DFT results

| compound | space group | theory | binding energy per atom relative to free atoms [eV per atom] |
|---|---|---|---|
| L12 FePd3 | Pm-3m | r2SCAN | 4.39 |